Computed values

CdCrO2 (space group P21/m, no. 11) | PBEsol | ΔHf -1.13 eV per atom
GeSnSSe (space group P4/mmm, no. 123) | MS2 (remark: doubtful: it includes the strain energy of another functional's geometry) | ΔHf -0.22 eV per atom
RuSi (space group P63/mmc), started as NiAs type | PET-OMat-S (machine-learned potential) | ΔHf -0.39 eV per atom; vs expt.: RuSi (phase not stated): formation enthalpy -84.5 kJ/mol (298 K)
TiSi2O6 (space group C222), P2 order with 67% unlike pairs | PBE (remark: doubtful: it includes the strain energy of another functional's geometry) | ΔHf -2.76 eV per atom